Simulation summary

WC gives chalcopyrite zinc tin arsenide in I-42d, no. 122 (remark: doubtful) an elastic stiffness c44 of 40.54 GPa, a ν_VRH of 0.305, a polycrystalline longitudinal elastic wave velocity vl of 4.388 km/s, a S-wave velocity of the polycrystalline material of 2.323 km/s and a ΘD (elastic) of 263.0 K. Measurements on it find a transverse speed of sound of 2.49 km/s and a Debye temperature of 271 K (chalcopyrite, calorimetric, 0 K value, low-temperature specific heat). PET-MAD-S 1.6 (machine-learned potential) gives trigonal ordered CuCl0.75Br0.25 in P3m1, no. 156 an elastic stiffness c44 of 8.30 GPa, a ν_VRH of 0.415, a polycrystalline longitudinal elastic wave velocity vl of 3.959 km/s, a S-wave velocity of the polycrystalline material of 1.508 km/s and a ΘD (elastic) of 187.7 K. MACE-MPA-0 (machine-learned potential) predicts that hexagonal MoFeB in P-62m, no. 189 has an elastic stiffness c44 of 182.4 GPa, a ν_VRH of 0.297, a polycrystalline longitudinal elastic wave velocity vl of 6.960 km/s, a S-wave velocity of the polycrystalline material of 3.737 km/s and a ΘD (elastic) of 572.0 K. PET-MAD-S 1.6+D3(BJ) (machine-learned potential) gives rhombohedral LiGaSTe in R3m, no. 160 an elastic stiffness c44 of 10.49 GPa. SevenNet-l3i5 (machine-learned potential) gives BaSrNb2O6 in P4/mmm an elastic stiffness c44 of 53.10 GPa, a ν_VRH of 0.311, a polycrystalline longitudinal elastic wave velocity vl of 6.644 km/s, a S-wave velocity of the polycrystalline material of 3.479 km/s and a ΘD (elastic) of 480.5 K. PET-OMat-S (machine-learned potential) gives trigonal Ge3Pb2C3 in P3m1, no. 156 an elastic stiffness c44 of 10.07 GPa. SevenNet-l3i5 (machine-learned potential) predicts that tetragonal W2ZrSi2 in I4/mmm, no. 139 has an elastic stiffness c44 of 50.41 GPa, a ν_VRH of 0.360, a polycrystalline longitudinal elastic wave velocity vl of 4.904 km/s, a S-wave velocity of the polycrystalline material of 2.295 km/s and a ΘD (elastic) of 297.5 K. MACE-MPA-0 (machine-learned potential) predicts that SnGeC3 in R3m has an elastic stiffness c44 of 54.59 GPa, a ν_VRH of 0.352, an empirically estimated Vickers hardness of 7.868 GPa, a polycrystalline longitudinal elastic wave velocity vl of 6.189 km/s, a S-wave velocity of the polycrystalline material of 2.957 km/s and a ΘD (elastic) of 424.7 K. PET-OMAD-S (machine-learned potential) gives hexagonal HgBeS2 in P63mc, no. 186 an elastic stiffness c44 of 30.01 GPa, a ν_VRH of 0.310, a polycrystalline longitudinal elastic wave velocity vl of 4.263 km/s, a S-wave velocity of the polycrystalline material of 2.238 km/s and a ΘD (elastic) of 278.8 K. SevenNet-0 (machine-learned potential) gives rhombohedral ScMnC2 in R-3m, no. 166 (remark: doubtful: it relaxed to a cell whose proportions differ from the given one's by over 8%) an elastic stiffness c44 of 102.8 GPa, a ν_VRH of 0.336, a polycrystalline longitudinal elastic wave velocity vl of 7.682 km/s, a S-wave velocity of the polycrystalline material of 3.823 km/s and a ΘD (elastic) of 597.0 K. MACE-MPA-0 (machine-learned potential) predicts that rhombohedral Sc2FeBiO6 in R3, no. 146 has an elastic stiffness c44 of 55.56 GPa, a ν_VRH of 0.335, a polycrystalline longitudinal elastic wave velocity vl of 6.287 km/s, a S-wave velocity of the polycrystalline material of 3.131 km/s and a ΘD (elastic) of 447.2 K. PET-MAD-S 1.6 (machine-learned potential) gives rhombohedral ordered Ta0.75Nb0.25C in R-3m, no. 166 an elastic stiffness c44 of 197.7 GPa.